DFT results

Within r2SCAN+D3(BJ), a nanosheet of monoclinic Au$_{2}$SbF$_{8}$ in C2/m, #12 (1-layer) is found to have an average DOS within approximately ±0.2 eV of the Fermi level of 0.053 states/eV per atom.

Within HSE06 hybrid DFT, the (11$\bar{2}$0) facet of rhombohedral NiBaGe$_{2}$ in R$\bar{3}$m, #166 (8.1 Å thick film) is found to have an average DOS within approximately ±0.2 eV of the Fermi level of 0.441 states/eV per atom.

Within r2SCAN meta-GGA, the (100) facet of orthorhombic Sn$_{2}$PtPd$_{2}$ in Cmc2$_{1}$, #36 (8.6 Å thick film) is found to have an average DOS within approximately ±0.2 eV of the Fermi level of 0.481 states/eV per atom.

The (11-20) surface of Fe2Co3Pd3 in P3m1 (6.6 Å film) was studied in DFT (PBEsol), where its average DOS within approximately ±0.2 eV of the Fermi level equals 1.034 states/eV per atom, its spin polarization near E$_{F}$ equals -68.28 % and its largest atomic spin magnetic moment equals 2.997 Bohr magnetons.

Within TM, the (010) facet of monoclinic AlWO$_{4}$ in P2$_{1}$/c, #14 (4.5 Å thick film) is found to have an average DOS within approximately ±0.2 eV of the Fermi level of 0.184 states/eV per atom.

The (010) facet of orthorhombic CrTa$_{5}$ in Cmmm, #65 (13.6 Å thick film) was studied in r2SCAN meta-GGA, where its average DOS within approximately ±0.2 eV of the Fermi level equals 1.193 states/eV per atom.

The (110) facet of tetragonal GaRu$_{4}$Ti$_{5}$ in P4/mmm, #123 (6.5 Å thick film) was studied in DFT (PBEsol), where its average DOS within approximately ±0.2 eV of the Fermi level equals 0.930 states/eV per atom.

The (100) facet of orthorhombic Pd$_{3}$W in Pmmn, #59 (6.8 Å thick film) was studied in MS-PBEl, where its average DOS within approximately ±0.2 eV of the Fermi level equals 0.882 states/eV per atom.

The (110) facet of tetragonal Au$_{8}$Pd in I4/mmm, #139 (18.2 Å thick film) was studied in SOGGA, where its average DOS within approximately ±0.2 eV of the Fermi level equals 0.330 states/eV per atom.

A nanosheet of monoclinic TiHfSe$_{2}$Te$_{2}$ in Cm, #8 (1-layer) was studied in rVV10, where its average DOS within approximately ±0.2 eV of the Fermi level equals 0.289 states/eV per atom.

Within WC, the (001) surface of V3Ru in Cmcm (8.4 Å film) is found to have an average DOS within approximately ±0.2 eV of the Fermi level of 1.081 states/eV per atom.

The (110) facet of tetragonal InNbZr$_{2}$ in P4/mmm, #123 (9.9 Å thick film) was studied in DFT (PBEsol), where its average DOS within approximately ±0.2 eV of the Fermi level equals 1.266 states/eV per atom.

The (101) facet of tetragonal In$_{5}$Y$_{4}$Sr in P4/mmm, #123 (11.1 Å thick film) was studied in r2SCAN meta-GGA (remark: doubtful), where its average DOS within approximately ±0.2 eV of the Fermi level equals 0.744 states/eV per atom.

The (001) facet of orthorhombic In$_{2}$IrO$_{6}$ in Pnnm, #58 (17.4 Å thick film) was studied in r2SCAN meta-GGA, where its average DOS within approximately ±0.2 eV of the Fermi level equals 0.529 states/eV per atom.

Within HSE06 hybrid DFT, the (11-20) surface of MgTi2C in R3m (4.6 Å film) is found to have an average DOS within approximately ±0.2 eV of the Fermi level of 0.619 states/eV per atom.

Within r2SCAN meta-GGA, the (001) surface of Mg5Pt2 in C2/c (11.2 Å film) is found to have an average DOS within approximately ±0.2 eV of the Fermi level of 0.381 states/eV per atom.

The (110) facet of tetragonal Ru$_{4}$VSc$_{3}$ in P4/mmm, #123 (4.4 Å thick film) was studied in DFT (PBEsol), where its average DOS within approximately ±0.2 eV of the Fermi level equals 0.883 states/eV per atom.

The (10$\bar{1}$0) facet of hexagonal BiInO$_{2}$ in P6$_{3}$/mmc, #194 (14.5 Å thick film) was studied in r2SCAN meta-GGA, where its average DOS within approximately ±0.2 eV of the Fermi level equals 0.151 states/eV per atom.

Within DFT-LDA, tetragonal PdRhFe in P4/nmm, #129 is found to have an average DOS within approximately ±0.2 eV of the Fermi level of 1.147 states/eV per atom, a spin polarization near E$_{F}$ of 6.18 % and a largest atomic spin magnetic moment of 2.544 Bohr magnetons.

Within r2SCAN meta-GGA, monoclinic CrV$_{2}$S$_{6}$ in C2/m, #12 is found to have an average DOS within approximately ±0.2 eV of the Fermi level of 0.460 states/eV per atom, a spin polarization near E$_{F}$ of 84.45 % and a largest atomic spin magnetic moment of 2.585 Bohr magnetons.

The (100) facet of orthorhombic BiNb$_{5}$ in Cmmm, #65 (9.2 Å thick film) was studied in r2SCAN+SOC, where its average DOS within approximately ±0.2 eV of the Fermi level equals 0.852 states/eV per atom.

The (100) facet of tetragonal AlNi$_{7}$ in I4/mmm, #139 (5.2 Å thick film) was studied in r2SCAN+rVV10, where its average DOS within approximately ±0.2 eV of the Fermi level equals 1.158 states/eV per atom, its spin polarization near E$_{F}$ equals -71.48 % and its largest atomic spin magnetic moment equals 0.854 Bohr magnetons.

Within DFT (PBEsol), the (100) facet of tetragonal InRh$_{8}$ in I4/mmm, #139 (8.1 Å thick film) is found to have an average DOS within approximately ±0.2 eV of the Fermi level of 1.778 states/eV per atom.

Ga3B2P3Sb2 in R3m was studied in r2SCAN+SOC, where its average DOS within approximately ±0.2 eV of the Fermi level equals 0.102 states/eV per atom.

The (110) facet of tetragonal AlNi$_{2}$Mg in P4/mmm, #123 (6.1 Å thick film) was studied in HSE06 hybrid DFT, where its average DOS within approximately ±0.2 eV of the Fermi level equals 0.436 states/eV per atom.

The (110) surface of ScPtAgIn in F-43m (9.3 Å film) was studied in HSE06 hybrid DFT (remark: doubtful), where its average DOS within approximately ±0.2 eV of the Fermi level equals 0.420 states/eV per atom.

Within r2SCAN meta-GGA, the (100) facet of orthorhombic Ni$_{2}$CoMoSi$_{5}$ in Imm2, #44 (7.6 Å thick film) is found to have an average DOS within approximately ±0.2 eV of the Fermi level of 0.425 states/eV per atom.

Within r2SCAN+rVV10, the (001) facet of body-centered cubic vanadium metal (5.9 Å thick film) (remark: doubtful) is found to have an average DOS within approximately ±0.2 eV of the Fermi level of 1.274 states/eV per atom, a spin polarization near E$_{F}$ of 39.13 % and a largest atomic spin magnetic moment of 1.309 Bohr magnetons.

Within r2SCAN+SOC, the (11$\bar{2}$0) facet of trigonal Bi$_{2}$Y$_{3}$S in P$\bar{3}$m1, #164 (8.4 Å thick film) is found to have an average DOS within approximately ±0.2 eV of the Fermi level of 0.373 states/eV per atom.

Within DFT-LDA, the (010) facet of orthorhombic MoTiV$_{2}$O$_{8}$ in Immm, #71 (9.8 Å thick film) is found to have an average DOS within approximately ±0.2 eV of the Fermi level of 0.546 states/eV per atom, a spin polarization near E$_{F}$ of 30.44 % and a largest atomic spin magnetic moment of 1.554 Bohr magnetons.

A nanosheet of rhombohedral hafnium(IV) telluride (HfTe$_{2}$) in R$\bar{3}$m, #166 (2L) was studied in DFT-LDA, where its average DOS within approximately ±0.2 eV of the Fermi level equals 0.261 states/eV per atom.

Within r2SCAN+SOC, the (010) facet of monoclinic Au$_{6}$RhZr$_{2}$ in C2/m, #12 (7.7 Å thick film) is found to have an average DOS within approximately ±0.2 eV of the Fermi level of 0.585 states/eV per atom.